Calculated properties

BaGa2Ge2 [I4/mmm], (100) facet, 13.4 Å thick film; GGA-PBEsol (remark: doubtful); mean density of states in a window of roughly ±0.2 eV centred on EF: 0.379 states/eV per atom
LaPd2GeSb [P4/nmm], (110) facet, 4.5 Å thick film; r2SCAN+SOC; mean density of states in a window of roughly ±0.2 eV centred on EF: 0.657 states/eV per atom
La3P2 [R-3m], (11-20) facet, 4.1 Å thick film; HSE06; mean density of states in a window of roughly ±0.2 eV centred on EF: 0.913 states/eV per atom
ErNiC2 [Amm2]; HISS; mean density of states in a window of roughly ±0.2 eV centred on EF: 0.156 states/eV per atom; degree of spin polarisation around EF: 2.07 %; largest on-site spin moment: 3.001 Bohr magnetons
Sc2Pd2Sn [P4/mbm]; HSE06; mean density of states in a window of roughly ±0.2 eV centred on EF: 0.375 states/eV per atom
ScPd5Zn4 [P4/mmm]; SOGGA; mean density of states in a window of roughly ±0.2 eV centred on EF: 0.337 states/eV per atom
rutile CrO2, (100) facet, 11.0 Å thick film; vdW-DF-cx; mean density of states in a window of roughly ±0.2 eV centred on EF: 0.341 states/eV per atom; degree of spin polarisation around EF: 99.81 %; largest on-site spin moment: 2.149 Bohr magnetons
ZrIrP [Pnma], (100) facet, 16.2 Å thick film; r²SCAN; mean density of states in a window of roughly ±0.2 eV centred on EF: 0.271 states/eV per atom
NbRuGe [P-6m2], (11-20) facet, 4.2 Å thick film; MGGAC (remark: doubtful); mean density of states in a window of roughly ±0.2 eV centred on EF: 0.778 states/eV per atom
Hf2Rh2In [P4/mbm], (100) facet, 7.5 Å thick film; HSE06 (remark: doubtful); mean density of states in a window of roughly ±0.2 eV centred on EF: 0.567 states/eV per atom
Ba5AuAg4 [P4/mmm], (110) facet, 5.6 Å thick film; GGA-PBEsol (remark: doubtful); mean density of states in a window of roughly ±0.2 eV centred on EF: 0.812 states/eV per atom
ZrNiSi2 [Cmcm], (100) facet, 9.2 Å thick film; r²SCAN; mean density of states in a window of roughly ±0.2 eV centred on EF: 0.446 states/eV per atom